Simulation summary

Within HSE12, Cs2FeBrF6 (space group I4/mmm) (uniaxially strained by +1.2% along [110]) is found to have a net spin moment of 0.5 μB per atom.
Within HISS, the titanium tantalum chromium boride Ti4TaCrB4 (space group P3m1) is found to have a net spin moment of 0.3 μB per atom.